First-principles data

We ran rev-vdW-DF2 on adsorbed Al(C2H5)3F on Al/Ru-terminated RuAl(110) (remark: a bond is so stretched that an adsorbate may be little more than its pieces; some starts fell apart, so it may be short-lived) and found that its d_max(Al-C) within the adsorbate is 2.45 Å and its Al-F bond length of the adsorbed species is 1.71 Å.